When pseudowollastonite (monocalcium silicate) [C2/c, monoclinic] is calculated with DFT (r2SCAN), the Si 3p PDOS per atom integrated over occupied states is 0.9, the occupied Si 3p band centre relative to the VBM is -3.92 eV, the O 2p PDOS per atom integrated over occupied states is 5.2 and the occupied O 2p band centre relative to the VBM is -2.19 eV. We ran DFT (r2SCAN) on trigonal NaPbGaF6 [P312, trigonal] and found that its cell volume per atom is 14.8 Å^3/atom. When monoclinic C12H8O4Pb [C2/c, monoclinic] is calculated with r2SCAN+rVV10, the average atomic basin volume of lead from Bader analysis is 25.3 Å3, the average atomic basin volume of hydrogen from Bader analysis is 5.7 Å3, the average atomic basin volume of carbon from Bader analysis is 10.0 Å3 and the average atomic basin volume of oxygen from Bader analysis is 16.3 Å3. We ran r2SCAN+rVV10 on monoclinic C40H26K2O8 [C2/c, monoclinic] and found that its energy spacing of the two uppermost valence bands is 0.00 eV. We ran DFT (r2SCAN) on orthorhombic W5RhIr6 [Immm, orthorhombic] and found that its W 5d contribution to N(E_F) in states per eV per W atom is 0.52, its Rh 4d contribution to N(E_F) in states per eV per Rh atom is 0.80 and its Ir 5d contribution to N(E_F) in states per eV per Ir atom is 0.35. We ran DFT (r2SCAN) on tetragonal MnRuIr2 [I4/mmm, tetragonal] and found that its mean Bader effective charge Q_B of Mn is 0.93 e, its mean Bader effective charge Q_B of Ru is 0.11 e and its mean Bader effective charge Q_B of Ir is -0.52 e. We ran DFT (r2SCAN) on tetragonal Sc4Ru5Sn [P4/mmm, tetragonal] and found that its Sc 3d PDOS per atom integrated over occupied states is 1.8, its occupied Sc 3d band center relative to the Fermi level is -1.81 eV, its Ru 4d PDOS per atom integrated over occupied states is 7.6, its occupied Ru 4d band center relative to the Fermi level is -1.71 eV, its Sn 5s PDOS per atom integrated over occupied states is 1.2 and its occupied Sn 5s band center relative to the Fermi level is -8.38 eV. When tetragonal ReGaSi [P4/nmm, tetragonal] is calculated with DFT (r2SCAN), the average atomic basin volume of rhenium from Bader analysis is 17.8 Å3, the average atomic basin volume of gallium from Bader analysis is 12.3 Å3 and the average atomic basin volume of silicon from Bader analysis is 10.7 Å3. When La2PS [R-3m] is calculated with r2SCAN+rVV10, the free-carrier plasma energy without interband screening is 4.47 eV, the energy of the lowest plasmon mode is 1.58 eV, the above-plasmon transparency window width is 0.55 eV, the solar absorptance of an opaque sample is 55 %, the visible light transmittance of a 10 nm film is 74 % and the hyperbolic spectral bandwidth Δ(ħω) is 0.00 eV. We ran r2SCAN+rVV10 on monoclinic ordered Y3BiTe0.5Se1.5 [C2/m, monoclinic] and found that its electronic DOS at the Fermi energy is 0.36 per eV per atom. We ran DFT (r2SCAN) on tetragonal SrPt3Ge [I4mm, tetragonal] and found that its bulk modulus B is 134 GPa. When monoclinic Mn4Se2S3 [C2/m, monoclinic] is calculated with DFT (r2SCAN), the mean Bader effective charge Q_B of Mn is 1.27 e, the mean Bader effective charge Q_B of Se is -0.84 e and the mean Bader effective charge Q_B of S is -1.14 e. When tetragonal K3Ca2H7 [I4/mmm, tetragonal] is calculated with DFT (r2SCAN), the DOS effective mass m_d* of the conduction band is 1.7 m₀, the N_C (300 K) is 5.7e+19 per cm³, the energy difference between the first and second conduction bands is 0.45 eV, the hole eff. mass is 8.9 m₀, the m_dh* is 21 m₀ and the effective density of states in the valence band at 300 K is 2.4e+21 per cm³. When monoclinic dichromium boride (Cr2B) [C2/m, monoclinic] is calculated with DFT (r2SCAN), the electronic DOS at the Fermi energy is 0.65 per eV per atom. We ran r2SCAN+rVV10 on K2NdTmS4 [P2/m] and found that its hole effective mass along [100] is 0.63 m₀, its hole effective mass along the b axis is 0.64 m₀ and its effective mass of holes along c* is 3.4 m₀. When hexagonal Y2NiAl3 [P63/mmc, hexagonal] is calculated with DFT (r2SCAN), the color coordinate L* is 78, the colour parameter a* is 1, the colour coordinate b* is 0.00 and the C* (CIELAB color) is 1.